Simulation summary

We ran PBE on BaSb₂ (Cmcm) and found that its energy of formation is -0.69 eV per atom.